DFT results

With HSE06 hybrid DFT, we obtain for W on Pt's site in free-standing monolayer 1T-PtSe2 (remark: such sites, shapes and spins missed their lab check) a net spin magnetic moment (q = +1) of 1 μB, a shortest W–Se bond length, charge state +1 of 2.41 Å, a QB(W) at q = +1 of 1.47 e, a net spin magnetic moment (q = 0) of 2 μB, a shortest W–Se bond length, charge state 0 of 2.49 Å and a QB(W) at q = 0 of 1.43 e. With HSE06 hybrid DFT, we obtain for an O vacancy near the interface of SiO2 on a Si0.75Ge0.25(001) layer strained to the Si lattice (4.5 Å from interface 2 in a-SiO2, coordinated by 2 Si) (remark: one site in one model) a total spin magnetization in charge state +2 of 0.00 μB and a shortest Si–Si internuclear distance across the vacancy with defect charge q = +2 of 5.66 Å. With HSE06 hybrid DFT, we obtain for Zn on B's site in free-standing monolayer h-BN (remark: such sites, shapes and spins missed their lab check) a net spin magnetic moment (q = +1) of 2 μB, a shortest Zn–N bond length, charge state +1 of 1.87 Å, a QB(Zn) at q = +1 of 1.21 e, a net spin magnetic moment (q = 0) of 1 μB, a shortest Zn–N bond length, charge state 0 of 1.82 Å and a QB(Zn) at q = 0 of 1.18 e. Calculations on an O vacancy with 2 of its neighboring O swapped for 2 N, near the a-Al2O3/a-InGaZnO4 interface (within non-crystalline Al2O3, 1.2 Å from interface no. 1) with HSE06 hybrid DFT (remark: one site in one model; the defect moves or rebonds away from this site) yield a total spin magnetization in charge state +3 of 1 μB and a max. Hirshfeld spin per atom (N, q = +3) of 0.68 μB. Calculations on complex of one oxygen vacancy and 2 hydrogen atoms near the a-Al2O3/a-In3GaZn2O8 interface (within non-crystalline In3GaZn2O8, 6.7 Å from interface no. 2) with HSE06 hybrid DFT (remark: one site in one model; the passivant doesn't stay bonded at the defect; the defect moves or rebonds away from this site) yield a total spin magnetization in charge state +4 of 0.00 μB. Calculations on an O vacancy near the interface of HfO2 on Si(001) (5.3 Å into the amorphous HfO2 from interface 1, the upper (001) face of Si against HfO2, at a site bonded to 3 Hf) with HSE06 hybrid DFT (remark: one site in one model; the defect moves or rebonds away from this site) yield a total spin magnetization in charge state +2 of 0.00 μB and a shortest Hf–Hf internuclear distance across the vacancy with defect charge q = +2 of 3.26 Å. Calculations on free-standing 2H-MoS2 monolayer with an Ti interstitial inside the layer with HSE06 hybrid DFT (remark: the same atoms are lower as another defect; such sites, shapes and spins missed their lab check) yield a net spin magnetic moment (q = +1) of 3 μB, a shortest Ti–S bond length, charge state +1 of 2.25 Å, a QB(Ti) at q = +1 of 1.56 e, a net spin magnetic moment (q = 0) of 2 μB, a shortest Ti–S bond length, charge state 0 of 2.25 Å and a QB(Ti) at q = 0 of 1.56 e. Calculations on Sn_W in free-standing monolayer 2H-WSe2 with HSE06 hybrid DFT (remark: the spin is unsure; such sites, shapes and spins missed their lab check) yield a net spin magnetic moment (q = +1) of 3 μB and a net spin magnetic moment (q = 0) of 2 μB. With HSE06 hybrid DFT, we obtain for V_O+NH near the interface of amorphous HfO2 on amorphous In2O3 (within non-crystalline HfO2, 2.0 Å from interface no. 1) (remark: one site in one model; the passivant doesn't stay bonded at the defect) a total spin magnetization in charge state +1 of 1 μB and a max. Hirshfeld spin per atom (N, q = +1) of 0.72 μB. With HSE06 hybrid DFT, we obtain for a near-interface Si2O≡Si• center with added H in Al2O3/Si(001) (distance from interface 1 0.6 Å, within Si, upper (001) face adjoining Al2O3) (remark: one site in one model) a total spin magnetization in charge state 0 of 0.00 μB. Calculations on an extra Cu atom in amorphous SiOₓ with x = 1.75 (charge +1, mean over cells) with r2SCAN meta-GGA (remark: the glass is a bond-switching model) yield a M_tot at the migration TS of 0 μB, a Cu nearest-neighbor distance at the top of the migration barrier of 2.04 Å and an E_strain(TS) of the amorphous host, migration of 0.55 eV. Calculations on the •Si≡C3 defect near the interface of SiO2 on polar-face 4H-SiC in model 3 (Si-face (0001) 4H-SiC under study at interface 1 with SiO2, defect depth 0.7 Å in the 4H-SiC) with HSE06 hybrid DFT (remark: one site in one model) yield a total spin magnetization in charge state 0 of 1 μB, a shortest bond length of the Si atom, to C, charge state 0 of 1.889 Å, a partial charge of the silicon atom from intrinsic atomic orbitals, charge state 0 of 0.74 e and a max. Hirshfeld spin per atom (Si, q = 0) of 0.60 μB. Calculations on an O vacancy near the interface of orthorhombic Hf0.5Zr0.5O2(100) on amorphous SiO2 (1.8 Å into the orthorhombic Hf0.5Zr0.5O2 from interface 1, at a site bonded to 2 Hf + 1 Zr) with HSE06 hybrid DFT (remark: one site in one model; the defect moves or rebonds away from this site) yield a total spin magnetization in charge state +2 of 0.00 μB and a shortest interatomic distance across the vacant site, Zr-Hf, for charge state q = +2 of 3.39 Å. Calculations on a regular Si-Si bond with added F near the interface of nitrided SiO2 on Si(001) (1.2 Å into the Si from interface 1) with HSE06 hybrid DFT (remark: one site in one model) yield a total spin magnetization in charge state +1 of 0.00 μB, a shortest bond length of the F atom, to Si, charge state +1 of 1.655 Å and a partial charge of the fluorine atom from intrinsic atomic orbitals, charge state +1 of -0.52 e. With HSE06 hybrid DFT, we obtain for an N dangling bond (backed by three Ga) with added H near the interface of SiO2 on the polar faces of GaN (interface 2 (SiO2 on N-polar GaN(000-1)), 1.0 Å into the GaN) (remark: one site in one model) a total spin magnetization in charge state 0 of 0.00 μB. Calculations on Re on Mo's site in free-standing monolayer MoSSe (Janus 2H) with HSE06 hybrid DFT (remark: such sites, shapes and spins missed their lab check) yield a net spin magnetic moment (q = -1) of 0.0 μB, a shortest Re–S bond length, charge state -1 of 2.32 Å and a QB(Re) at q = -1 of 0.83 e. Calculations on an N vacancy with added S near the interface of Si3N4 on Si(001) (0.1 Å into the Si from interface 1) with HSE06 hybrid DFT (remark: one site in one model) yield a total spin magnetization in charge state 0 of 1 μB, a shortest bond length of the S atom, to Si, charge state 0 of 2.173 Å, a partial charge of the sulfur atom from intrinsic atomic orbitals, charge state 0 of -0.33 e and a max. Hirshfeld spin per atom (Si, q = 0) of 0.37 μB. With HSE06 hybrid DFT, we obtain for Y_Mo in free-standing monolayer 2H-MoSe2 (remark: the spin is unsure; such sites, shapes and spins missed their lab check) a net spin magnetic moment (q = +1) of 2 μB and a net spin magnetic moment (q = 0) of 3 μB. Calculations on an O vacancy with added S near the interface of amorphous Al2O3 on amorphous InGaZn4O7 (0.2 Å into the amorphous Al2O3 from interface 1) with HSE06 hybrid DFT (remark: one site in one model) yield a total spin magnetization in charge state 0 of 0.00 μB, a shortest bond length of the S atom, to Zn, charge state 0 of 2.243 Å and a partial charge of the sulfur atom from intrinsic atomic orbitals, charge state 0 of -0.65 e. With HSE06 hybrid DFT, we obtain for B on S's site in free-standing monolayer 1T-SnS2 (remark: the same atoms are lower as another defect; such sites, shapes and spins missed their lab check) a net spin magnetic moment (q = +2) of 1 μB, a shortest B–S bond length, charge state +2 of 1.83 Å, a QB(B) at q = +2 of 0.17 e, a net spin magnetic moment (q = +1) of 0.0 μB, a shortest B–S bond length, charge state +1 of 1.88 Å and a QB(B) at q = +1 of 0.12 e. With HSE06 hybrid DFT, we obtain for a Si vacancy near the interface of pseudomorphic Si0.5Ge0.5 on Si(001) (0.7 Å into the Si from interface 1, at a site bonded to 1 Ge + 3 Si) (remark: one site in one model; the defect moves or rebonds away from this site) a total spin magnetization in charge state -1 of 1 μB, a shortest Si–Si internuclear distance across the vacancy with defect charge q = -1 of 2.38 Å and a max. Hirshfeld spin per atom (Ge, q = -1) of 0.21 μB. With HSE06 hybrid DFT, we obtain for Ge_In + H near the a-Al2O3/bixbyite-In2O3(001) interface (in bixbyite In2O3, 3.7 Å from interface 1) (remark: one site in one model) a total spin magnetization in charge state +2 of 0.00 μB. Calculations on substitutional Se on the S site of freestanding single-layer Janus WSSe (2H phase) with HSE06 hybrid DFT (remark: such sites, shapes and spins missed their lab check) yield a net spin magnetic moment (q = 0) of 0.0 μB. With HSE06 hybrid DFT, we obtain for the oxygen vacancy with 2 adjacent Hf replaced by 2 La near the interface between amorphous HfO2 and amorphous InGaZn4O7 (within non-crystalline HfO2, 0.2 Å from interface no. 1) (remark: one site in one model) a total spin magnetization in charge state 0 of 0.00 μB. Calculations on substitutional P on the S sublattice next to an adjacent V_S in the same S sublayer of unsupported monolayer 2H-WS2 with HSE06 hybrid DFT (remark: such sites, shapes and spins missed their lab check) yield a net spin magnetic moment (q = -1) of 0.0 μB, a shortest P–W bond length, charge state -1 of 2.42 Å and a QB(P) at q = -1 of -0.57 e. With HSE06 hybrid DFT, we obtain for an O vacancy with added 2 H near the interface of amorphous HfO2 on amorphous InGaZnO4 (0.0 Å into the amorphous HfO2 from interface 1) (remark: one site in one model; the passivant doesn't stay bonded at the defect; its depth differs with its charge) a total spin magnetization in charge state +4 of 0.00 μB. With r2SCAN meta-GGA, we obtain for an interstitial Mo atom in Si-rich hydrogenated amorphous silicon nitride (a-SiN:H) containing 13 at.% H (charge state +1, averaged over cells) (remark: the glass is a bond-switching model) a total magnetic moment in the initial state of migration of 2 μB, a Mo nearest-neighbor distance before migration of 1.85 Å and a lattice strain energy of the amorphous network before the migration jump of 2.52 eV. Calculations on an O vacancy near the interface of amorphous SiO2 on amorphous InGaZnO4 (4.3 Å into the amorphous SiO2 from interface 2, at a site bonded to 2 Si) with HSE06 hybrid DFT (remark: one site in one model) yield a total spin magnetization in charge state 0 of 0.00 μB and a shortest Si–Si internuclear distance across the vacancy with defect charge q = 0 of 2.40 Å. Calculations on Ga on Ge's site in free-standing monolayer GeS (puckered) with HSE06 hybrid DFT (remark: such sites, shapes and spins missed their lab check) yield a net spin magnetic moment (q = -1) of 0.0 μB, a shortest Ga–S bond length, charge state -1 of 2.65 Å and a QB(Ga) at q = -1 of 0.59 e. With HSE06 hybrid DFT, we obtain for an O vacancy near the interface of SiO2 on Si0.5Ge0.5(001) strained to Si (0.7 Å into the amorphous SiO2 from interface 2, at a site bonded to 2 Si) (remark: one site in one model; the carrier is trapped on other atoms nearby) a total spin magnetization in charge state -1 of 1 μB, a shortest Si–Si internuclear distance across the vacancy with defect charge q = -1 of 4.09 Å and a max. Hirshfeld spin per atom (Ge, q = -1) of 0.36 μB. With HSE06 hybrid DFT, we obtain for V_O with added N near the a-Al2O3/a-InGa3Zn2O8 interface (within non-crystalline Al2O3, 0.4 Å from interface no. 2) (remark: one site in one model) a total spin magnetization in charge state +3 of 2 μB, a shortest bond length of the N atom, to O, charge state +3 of 1.22 Å, a partial charge of the nitrogen atom from intrinsic atomic orbitals, charge state +3 of -0.14 e and a max. Hirshfeld spin per atom (N, q = +3) of 1.00 μB. With HSE06 hybrid DFT, we obtain for a Ge3≡Ge• dangling bond near the HfO2/Ge(001) interface (0.6 Å from the bottom HfO2/Ge(001) interface (interface 2), on the Ge side) (remark: one site in one model) a total spin magnetization in charge state -1 of 0.00 μB, a length of the shortest bond formed by the Ge atom, with Ge, in the -1 charge state of 2.511 Å and a partial charge of the germanium atom from intrinsic atomic orbitals, charge state -1 of -0.16 e.